First-principles data

[PBE+D3(BJ)] SrBiSbO6(11-20) surface (P312, #149), film 10.9 angstroms in thickness: calculated smallest direct gap = 1.092 eV
[WC] Ge5C (P-1), neutral Ge vacancy (site 4 of 5), 24-atom cell: density of states within about 0.4 eV of the Fermi level = 0.254 states/eV per atom
[DFT-PBEsol] Al5P3As2 (R3m, #160): mean electron effective mass = 0.31 electron masses
[DFT-PBE] WMoO4 (Cm, #8), two-dimensional structure, layer count 1: electron affinity = 5.5 eV